Calculated properties

The V_O–Si_Ga center in indium gallium zinc oxide (InGaZnO4) [P2/m] (cation-ordered structure, lowest-energy configuration for each charge state) was studied in r2SCAN (remark: not checked against measurements), where its lowest principal value of the elastic dipole (positive if it expands the crystal) (charge +1, Fermi level at the valence band top) equals -15.9 eV, its middle principal value of the elastic dipole (positive if it expands the crystal) (charge +1, Fermi level at the valence band top) equals -13.0 eV and its highest principal value of the elastic dipole (positive if it expands the crystal) (charge +1, Fermi level at the valence band top) equals -2.4 eV.